First-principles data

PET-MAD-S 1.6 (machine-learned potential) gives tetragonal Cd4SSe2Te (space group I-42m) an elastic constant C44 of 21.35 GPa, a Poisson's ratio (Hill average) of 0.360, a longitudinal speed of sound in a polycrystal of 3.505 km/s, a transverse speed of sound in a polycrystal of 1.638 km/s and an elastic Debye temperature of 177.9 K.
r2SCAN+D3(BJ) predicts that monoclinic In3GaS4 (space group Cm) has a lattice constant a of 16.24 Å, a lattice constant b of 3.791 Å, a lattice constant c of 6.597 Å, a density of 4.478 g/cm³, a mean distance to the nearest neighbour of 2.445 Å and a β of the conventional cell of 97.92 °.
PET-MAD-S 1.6+D3(BJ) (machine-learned potential) predicts that AsAt3 (space group R-3) has an elastic constant C44 of 6.23 GPa and a Poisson's ratio (Hill average) of 0.229.
r2SCAN+D3(BJ) gives hexagonal Eu4PdCuZn2 (space group P-6m2) an elastic Debye temperature of 142.4 K.
DFT (LDA) predicts that zinc-blende SiGe has a volume of 20.8 Å³/atom.
RPA@PBEsol gives HfPdNiGa (space group F-43m) (remark: doubtful: it includes the strain energy of another functional's geometry) a formation energy of -0.62 eV/atom.
DFT-HSE06 gives triclinic cadmium pyroarsenate (Cd2As2O7) (space group P-1) (on the lattice of Mg2As2O7) an onset of strong absorption (10 per μm) of 5.469 eV, a reflectance at 589 nm of 9.037 %, a refractive index at 589 nm of 1.860, an extinction coefficient at 589 nm of 0.000, a refractive index at 193 nm of 2.138 and an extinction coefficient at 193 nm of 0.345.
PBEsol+SOC gives monoclinic CeWO4 (space group C2/c) a density of states within about 0.4 eV of the Fermi level of 1.383 states/eV per atom, a largest spin moment on one atom of 0.496 μB and a largest orbital moment on one atom, in size of 0.496 μB.
PET-MAD-S 1.6 (machine-learned potential) gives Ti7Pb (space group I4/mmm) (remark: without LO-TO splitting) a highest zone-center phonon frequency of 231 cm-1.
vdW-DF2 predicts that orthorhombic Si3N (space group Cmmm) (at 3 GPa) has a volume of 25.4 Å³/atom.
MACE-MPA-0 (machine-learned potential) predicts that monoclinic Co3Pt2Cu (space group C2/m) has a bulk modulus of 204 GPa.
PET-OMat-S (machine-learned potential) gives monoclinic Pb7Se6Te (space group C2/m) (remark: without LO-TO splitting) a highest zone-center phonon frequency of 135 cm-1.
BEEF-vdW gives cubic V6CuCo (space group Pm-3) a volume of 12.8 Å³/atom.
DD-RSH-CAM predicts that Mg4NiO5 (space group C2/m) (spins parallel) has a calculated band gap of 7.23 eV.
PBEsol+DMFT predicts that MnGe (space group P213) has a largest lasting moment of a d shell in the paramagnet of 1.273 μB, a largest instantaneous moment of a d shell of 2.293 μB and a mass enhancement of the quasiparticles of 2.749.
BEEF-vdW predicts that orthorhombic Mg5Y (space group Cmmm) has a density of states within about 0.2 eV of the Fermi level of 0.620 states/eV per atom.
G0W0+BSE predicts that tetragonal BaCaSn2O6 (space group P4/mmm) has a refractive index at 589 nm with excitons of 2.020.
SevenNet-l3i5 (machine-learned potential) predicts that Tl2PbZn2S4 (space group C2/m) has a volume of 26.0 Å³/atom.
r2SCAN+SOC predicts that NbCu3Al (space group Cmcm) (+1.5% uniaxial strain along [001]) has a density of states within about 0.2 eV of the Fermi level of 0.431 states/eV per atom.
DFT (LDA) gives rhombohedral Zr3O (space group R-3c) (+2.25% uniaxial strain along [11-20], other dimensions held) a calculated band gap of 0.00 eV.
DFT-r2SCAN predicts that trigonal Cd2HgS3 (space group P3m1) has a lattice constant a of 4.176 Å, a lattice constant c of 10.21 Å, a density of 5.620 g/cm³ and a mean distance to the nearest neighbour of 2.552 Å.
DFT-HSE06 predicts that infinite-layer SrCuO2 (+1.5% uniaxial strain along [001]) has a density of states within about 0.2 eV of the Fermi level of 0.139 states/eV per atom, an energy relative to the unstrained cell of 1.567 meV/atom and a uniaxial stress, positive in tension of 2.481 GPa.
AM05 predicts that trigonal Al2B6N5P3 (space group P3m1) (+2% uniaxial strain along [1-100], other dimensions held) has a calculated band gap of 0.24 eV.
BEEF-vdW predicts that Pt12CoNi2 (space group I4/m) (remark: doubtful: it includes the strain energy of another functional's geometry) has a formation energy of 0.01 eV/atom.